| Compound | Space group | Case | Functional | Formation energy with Fermi level at valence band top (charge +1) [eV] | Formation energy with Fermi level at valence band top (charge 0) [eV] |
|---|---|---|---|---|---|
| tetragonal Zn$_2$GeSiN$_4$ | I$\bar{4}$ | Al$_{\mathrm{Zn}}$, Wyckoff position 2a at (0, 0, 0), chemical potentials set by the host's decomposition phases | r²SCAN with HSE06 band edges | -1.95 | 2.01 |